Within r2SCAN on HSE06 geometries, Al on the Hf site next to Li in an interstitial position (Al_Hf–Li_i) in m-HfO2 (charge +1, spin 1/2, about C1 symmetry, nucleus: O with 3 Hf at 2.05 to 2.12 Å, 4.93 Å from the atom with the most spin) (remark: the sign means little, as η is near 1) is found to have a ¹⁷O C_Q of -0.52 MHz. La on the Al site next to Si on the Al site (La_Al–Si_Al) in alpha-Al2O3 in R-3c (charge 0, spin 1/2, about C1 symmetry, nucleus: O with 1 Si at 1.71 Å, 2 Al at 1.83 to 1.93 Å and 1 La at 2.55 Å, 1.71 Å from the atom with the most spin) was studied in PBEsol on HSE06 geometries (remark: this charge is never the stable one; the sign means little, as η is near 1), where its ¹⁷O C_Q equals -3.40 MHz. Ge on the Si site next to Cu in an interstitial position (Ge_Si–Cu_i) in alpha-quartz SiO2 (charge 0, spin 1/2, about C1 symmetry, nucleus: O with 2 Si at 1.65 to 1.66 Å and 1 Cu at 1.98 Å, 1.98 Å from the atom with the most spin) was studied in DD-PBE0 on HSE06 geometries (remark: this charge is never the stable one; the sign means little, as η is near 1), where its ¹⁷O C_Q equals 4.79 MHz. Within r2SCAN on HSE06 geometries, Ca on the Zr site next to Si on the Zr site (Ca_Zr–Si_Zr) in monoclinic ZrO2 (charge -1, spin 1/2, about C1 symmetry, nucleus: O with 1 Si at 1.69 Å, 1 Zr at 2.16 Å and 1 Ca at 2.61 Å, 2.13 Å from the atom with the most spin) (remark: this charge is never the stable one) is found to have a ¹⁷O C_Q of 5.68 MHz and a net spin within the atom's Voronoi cell of 0.320 electrons. Within r2SCAN on HSE06 geometries, Rh on the Mg site (Rh_Mg) in rock salt MgO (charge +2, spin 1/2, about D4h symmetry, nucleus: O with 6 Mg at 2.05 to 2.13 Å, 4.68 Å from the atom with the most spin, mean of 8 alike) is found to have a ¹⁷O C_Q of -0.32 MHz and a net spin within the atom's Voronoi cell of 0.003 electrons. Ge on the Y site (Ge_Y) in C-type Y2O3 (charge 0, spin 1/2, on the Y site with 6 O at a mean 2.28 Å, about C3 symmetry, nucleus: O with 1 Ge at 1.89 Å and 3 Y at 2.35 to 2.46 Å, 1.89 Å from the atom with the most spin, mean of 3 alike) was studied in r2SCAN on HSE06 geometries (remark: this charge is never the stable one), where its ¹⁷O C_Q equals -4.89 MHz and its net spin within the atom's Voronoi cell equals 0.084 electrons. Within r2SCAN on HSE06 geometries, Mg on Hf's site next to interstitial H in HfZrO4 in Pc (polar orthorhombic phase, Hf and Zr in alternate (001) planes, charge 0, spin 1/2, about C1 symmetry, nucleus: O with 1 Mg at 2.10 Å, 1 Hf at 2.27 Å and 1 Zr at 2.27 Å, with the most spin) (remark: this charge is never the stable one) is found to have a ¹⁷O C_Q of -13.0 MHz and a net spin within the atom's Voronoi cell of 0.770 electrons. Within r2SCAN on HSE06 geometries, Hg on the Ge site (Hg_Ge) in tetragonal GeO2 (charge +1, spin 1/2, about D2h symmetry, nucleus: O with 2 Ge at 1.83 Å and 1 Hg at 2.08 Å, 2.08 Å from the atom with the most spin, mean of 2 alike) is found to have a ¹⁷O C_Q of 9.08 MHz and a net spin within the atom's Voronoi cell of 0.216 electrons.